Computed values

Chevrel-phase CeMo₆Se₈; r2SCAN; resistivity–mean free path product along the worst axis: 88.7 ×10⁻¹⁶ Ω m²; degree of transport spin polarisation: 10 %
MgPd₄Zn [C2/m]; r2SCAN; resistivity–mean free path product along the worst axis: 12.4 ×10⁻¹⁶ Ω m²
Nb₃Mn₃Ge₂Si [P6̄2m]; r2SCAN; resistivity–mean free path product along the worst axis: 28.2 ×10⁻¹⁶ Ω m²
LaPt5 [P6/mmm]; r2SCAN; resistivity–mean free path product along the worst axis: 15.1 ×10⁻¹⁶ Ω m²
Hf₃Mn₂Pt [P4/mmm]; r2SCAN; resistivity–mean free path product along the worst axis: 24.2 ×10⁻¹⁶ Ω m²
LaCuAu₄In₂ [R3̄m]; r2SCAN; resistivity–mean free path product along the worst axis: 32.9 ×10⁻¹⁶ Ω m²
LaNi₂In₃ [P6/mmm]; r2SCAN; resistivity–mean free path product along the worst axis: 29.0 ×10⁻¹⁶ Ω m²
MnPd₈As₂ [Cm]; r2SCAN; resistivity–mean free path product along the worst axis: 28.4 ×10⁻¹⁶ Ω m²
Hf₆AuAl₂ [P6̄2m]; r2SCAN; resistivity–mean free path product along the worst axis: 54.4 ×10⁻¹⁶ Ω m²
IrPd₃Ge₄ [Pm]; r2SCAN; resistivity–mean free path product along the worst axis: 36.8 ×10⁻¹⁶ Ω m²
Sc₈C₂N₃ [C2/m]; r2SCAN; resistivity–mean free path product along the worst axis: 59.7 ×10⁻¹⁶ Ω m²
Ca₂MgIn₃ [Fmmm]; r2SCAN; resistivity–mean free path product along the worst axis: 33.1 ×10⁻¹⁶ Ω m²
La₂Pt₃Ge₄Si [P4̄m2]; r2SCAN; resistivity–mean free path product along the worst axis: 32.3 ×10⁻¹⁶ Ω m²
Y₂Cu₃Ga₅ [P4̄m2]; r2SCAN; resistivity–mean free path product along the worst axis: 14.6 ×10⁻¹⁶ Ω m²
Fe₃Ru [Pmmn]; r2SCAN; resistivity–mean free path product along the worst axis: 32.2 ×10⁻¹⁶ Ω m²
Ni₇PtSi₈ [P1̄]; r2SCAN; resistivity–mean free path product along the worst axis: 19.0 ×10⁻¹⁶ Ω m²
Zr₃VZn₈ [R3m]; r2SCAN; resistivity–mean free path product along the worst axis: 34.5 ×10⁻¹⁶ Ω m²; degree of transport spin polarisation: -34 %
BaRuRhAs₂ [I4̄m2]; r2SCAN; resistivity–mean free path product along the worst axis: 40.1 ×10⁻¹⁶ Ω m²
Ti₄C₂As [Cmcm]; r2SCAN; resistivity–mean free path product along the worst axis: 37.7 ×10⁻¹⁶ Ω m²
Mo₃Cr₃Si₂ [R32]; r2SCAN; resistivity–mean free path product along the worst axis: 10.6 ×10⁻¹⁶ Ω m²; degree of transport spin polarisation: 2 %
Rh4PdPt5 [P4/mmm]; r2SCAN; resistivity–mean free path product along the worst axis: 9.72 ×10⁻¹⁶ Ω m²; degree of transport spin polarisation: -2 %
LuAu₄ [I4/m]; r2SCAN; resistivity–mean free path product along the worst axis: 16.9 ×10⁻¹⁶ Ω m²
TiTa₂Si₆ [C222]; r2SCAN; resistivity–mean free path product along the worst axis: 24.6 ×10⁻¹⁶ Ω m²
Rh₂AuGe₄ [R3̄m]; r2SCAN; resistivity–mean free path product along the worst axis: 16.2 ×10⁻¹⁶ Ω m²